Crystal	Symmetry	Theory	Modulus of elasticity in shear [GPa]	Young's modulus [GPa]
La2(CN2)3	R-3c	r²SCAN	13	36.6
LuScPd	P6̄2m	r²SCAN	21	58
BaSr₂TiO₅	P4/ncc	r²SCAN+U	48	119
Ti₉N₇	P1̄	r²SCAN	138	347